According to r²SCAN, Al$_4$IrNiY$_2$ (space group Amm2) has an absorption of a small sphere in water (400 to 700 nm) of 18 μm²/μm³ and an absorption of a small sphere in water (700 to 1350 nm) of 5.7 μm²/μm³.

According to r2SCAN+U+rVV10, H$_4$NO$_7$V$_3$ (space group P-1) has a volume of 9.7 Å³ per atom.